water attack on SiCl(OH)2-Cl with Si–Cl bond rupture in aqueous media, associative mechanism, in pure water, 3 extra water molecules treated explicitly by r2SCAN-D4/SMD//B3LYP-D4 (remark: this method missed its lab check; a structure keeps a stray imaginary mode) => Gibbs energy of the second transition state relative to the separated reactants (Si-Cl breaks and H transfer, 25 °C) 14.7 kJ/mol